Computed values

formula	system	theory	remark	lattice constant along the metal-oxygen chain axis [Å]	lattice constant along the halogen-bridged axis [Å]	metal dimerization (long minus short metal-metal distance across the halogen bridges) [Å]
an NbOI2-type monolayer of TaOClI (Cl above, I below)	relaxed from a polar start	r²SCAN+rVV10	it has no polar well	3.849	7.088	1.122